DFT results

K2CdSnBr6 (space group R3) by PBEsol → hole mass (harmonic mean over directions) 0.751 m_e, shear modulus (Hill average) 6.69 GPa, Young's modulus (Hill average) 18.36 GPa, elastic constant C11 36.89 GPa, elastic constant C12 23.65 GPa
Bi3AsS3Te3 (space group Pm) by rVV10 → computed smallest direct gap 0.377 eV